Calculated properties

crystal; system; functional; remark; result
bare ruthenium(0001); "reaction HfCp(NMe2)3 → Hf(C5H5)(NMe2)2* + NMe2* (HfCp(NMe2)3 = (cyclopentadienyl)tris(dimethylamido)hafnium) at a full inhibitor layer of ethanol (bound by EtOH → C2H5O* + ½ H2; 5.7 per nm²), slab cell with a surface area of 1.57 nm²"; r2SCAN+rVV10; "not checked against measurements; an unconfirmed saddle; includes a rearrangement of the surface; the inhibitors move aside, over an unknown barrier"; "ETS relative to the separated reactants 1.27 eV; energy barrier with respect to the adsorbed state 1.91 eV; transition-state destabilization by the inhibitor (positive if raised), inhibited minus uninhibited surface at their respective best sites 3.75 eV"
amorphous SiO2 surface with an OH density of 4.1 nm⁻²; "reaction O-[C3H9Si]* + HfCp(NMe2)3 → O-Hf(C5H5)(NMe2)2* + [C3H9Si]NMe2 (HfCp(NMe2)3 = (cyclopentadienyl)tris(dimethylamido)hafnium) at a full inhibitor layer of (dimethylamino)trimethylsilane (bound by SiMe3(NMe2) + H* → SiC3H9* + C2H7N; 2.8 per nm²), less one molecule per cell,, slab cell with a surface area of 1.45 nm²"; r2SCAN+rVV10; "not checked against measurements; one patch of a glass that a learned potential made; the slab has a lower form"; "ETS relative to the separated reactants 1.81 eV; energy barrier with respect to the adsorbed state 2.58 eV; reaction energy from the separated reactants to the adsorbed products 0.71 eV; overall energy change of reaction from isolated reactants to isolated products -0.23 eV"
amorphous Si3N4 with 4.3 NH2 and 4.3 NH per nm²; "reaction [C4H7O2]* + Mo(CO)6 → [C4H7O2]Mo(CO)5* + CO at a full inhibitor layer of butanoic acid (bound by nPrCOOH + NH2* → C4H7O2* + NH3; 4.3 per nm²), less one molecule per cell,, 1.16 nm² cell"; rev-vdW-DF2//r2SCAN+rVV10; "not checked against measurements; its edge-sharing tetrahedra may be unusually reactive; one patch of a glass that a learned potential made; the slab has a lower form"; "ETS relative to the separated reactants 0.89 eV; energy barrier with respect to the adsorbed state 1.43 eV; reaction energy from the separated reactants to the adsorbed products 0.58 eV; overall energy change of reaction from isolated reactants to isolated products 0.63 eV"
amorphous Al2O3 surface with an OH density of 7.2 nm⁻²; reaction O-H* + AlMe2(OiPr) → O-AlMe2* + iPrOH (AlMe2(OiPr) = isopropoxodimethylaluminium), slab cell with a surface area of 1.11 nm²; ωB97M-V//r2SCAN+rVV10; "r2SCAN+rVV10 missed its lab check on barriers; an unconfirmed saddle; one patch of a glass that a learned potential made; the slab has a lower form"; ETS relative to the separated reactants -2.33 eV